Simulation summary

DFT-r2SCAN gives alpha-Ta2C (space group P-3m1) (+0.8% biaxial strain in the (11-20) plane) a lattice parameter a of 3.126 angstrom, a length of lattice vector c of 4.982 angstrom, a calculated density of 14.83 g/cm^3, an average distance from each atom to its closest neighbor of 2.190 angstrom, a shortest C–X distance (X in the first shell) of 2.190 angstrom and a longest C–X distance (X = first-shell neighbor) of 2.205 angstrom. As measured, unstrained Ta2C (P-3m1) has a = 3.097, c = 4.94 Å and a density of 15.1 g/cm³ (298 K).
r2SCAN+D3(BJ) predicts that Al2NP (space group R3m, no. 160) (-2.4% biaxial strain in the (0001) plane) has a lattice parameter a of 3.360 angstrom, a length of lattice vector c of 17.49 angstrom, a calculated density of 2.883 g/cm^3, an average distance from each atom to its closest neighbor of 2.003 angstrom, a shortest P–X distance (X in the first shell) of 2.219 angstrom and a longest P–X distance (X = first-shell neighbor) of 2.324 angstrom.